When Na2Au2SeTe in P4mm is calculated with DFT-LDA, the ΔE_f is -0.41 eV/atom.

We ran LAK on Ca2Ag3Ga3 intermetallic in Pm (remark: doubtful: it includes the strain energy of another functional's geometry) and found that its ΔE_f is -0.22 eV/atom.

We ran PW91 on NbTi3O8 (niobium titanium oxide) in Pmm2 (remark: doubtful: it includes the strain energy of another functional's geometry) and found that its ΔE_f is -3.05 eV/atom.

When Lu2InGaO6 (lutetium indium gallium oxide) in P-6m2 is calculated with MACE-MPA-0+D3(BJ) (machine-learned potential), the ΔE_f is -2.91 eV/atom.

We ran DFT (r2SCAN) on Ca3HfCAs2 in P-6m2 and found that its ΔE_f is -0.65 eV/atom.

When Ba2ZrTiO6 in Fm-3m is calculated with DFT (PBEsol), the ΔE_f is -3.31 eV/atom.

We ran DFT (r2SCAN) on Y2SbTe2S in P-3m1 and found that its ΔE_f is -1.18 eV/atom.

When BeSiCO in Amm2 is calculated with AM05 (remark: doubtful: it includes the strain energy of another functional's geometry), the ΔE_f is -0.93 eV/atom.

We ran PBE+D3(BJ) on TiReS3Te in P3m1 and found that its ΔE_f is -0.64 eV/atom.

We ran rev-vdW-DF2 on CuNb2MoCo8 in P-4m2 (remark: doubtful: it includes the strain energy of another functional's geometry) and found that its ΔE_f is -0.06 eV/atom.

In the lab, V3Ge (cubic, Pm-3n) shows a formation enthalpy of -141.2 kJ/mol, or -0.3659 eV/atom (298 K). We ran PET-OMat-S (machine-learned potential) on V3Ge (vanadium germanide) in Pm-3m and found that its ΔE_f is -0.22 eV/atom.

When CeNiSn in P63/mmc is calculated with DFT (PBEsol), the ΔE_f is -0.53 eV/atom.

When Mn4Fe2B (manganese iron boride) in Fd-3m is calculated with DFT (PBE), the ΔE_f is 0.07 eV/atom.

When KFeZr2F11 (potassium iron zirconium fluoride) in C2/m is calculated with PBE+U, the ΔE_f is -3.70 eV/atom.

When AuInCl4 (gold indium chloride) in C2/m is calculated with PBE+D3(BJ), the ΔE_f is -0.77 eV/atom.

We ran r²SCAN+rVV10 on Ru2IrNi in P-6m2 and found that its ΔE_f is 0.10 eV/atom.

We ran DFT (PBE) on Ba2Sb (barium antimonide) in Pnma and found that its ΔE_f is -0.81 eV/atom.

When Cs4TlVP4 (cesium thallium vanadium phosphide) in I222 is calculated with DFT-LDA, the ΔE_f is -0.38 eV/atom.

When SrAl2HfO6 in P4/mmm is calculated with DFT (PBE), the ΔE_f is -2.92 eV/atom.

When RuMo7 intermetallic in P2/m is calculated with PET-OMat-S (machine-learned potential), the ΔE_f is 0.06 eV/atom.

We ran DFT (r2SCAN) on Mo2F5 (molybdenum fluoride) in C2/c (remark: not the ground state; doubtful: it includes the strain energy of another functional's geometry) and found that its ΔE_f is -2.23 eV/atom.

When SrAgSeBr in P4/nmm is calculated with DFT (PBEsol), the ΔE_f is -1.24 eV/atom.

We ran DFT (PBE) on Zr6Fe16GeSi6 in Fm-3m and found that its ΔE_f is -0.53 eV/atom.

When HfNbC2 (hafnium niobium carbide) in P4/mmm is calculated with DFT (PBEsol), the ΔE_f is -0.84 eV/atom.

We ran DFT (PBEsol) on GdCoAgB2 in I-4m2 and found that its ΔE_f is -0.08 eV/atom.

When Hf2Si2PI in P4mm is calculated with DFT (r2SCAN), the ΔE_f is -0.68 eV/atom.

When HgMnTe2 (mercury manganese telluride) in Pmmm is calculated with LAK (remark: doubtful: it includes the strain energy of another functional's geometry), the ΔE_f is -0.01 eV/atom.

When TbPr2MnB7 (terbium praseodymium manganese boride) in Cmcm is calculated with DFT (PBE), the ΔE_f is -0.41 eV/atom.

When Nb2S3Se in Pm is calculated with PBE+D3(BJ), the ΔE_f is -1.10 eV/atom.

When SnSi3C2Ge2 in Pmm2 is calculated with DFT (PBE) (remark: doubtful: it includes the strain energy of another functional's geometry), the ΔE_f is 0.42 eV/atom.

When WSe3 (tungsten triselenide) in Pm-3m is calculated with rev-vdW-DF2, the ΔE_f is 0.32 eV/atom.

We ran DFT (PBEsol) on BaPbSn2O6 (barium lead tin oxide) in P4/mmm and found that its ΔE_f is -1.88 eV/atom.